Computed values

HSE06 gives Sr3BAsO3 [P63/mmc] a theoretical band gap of 2.81 eV.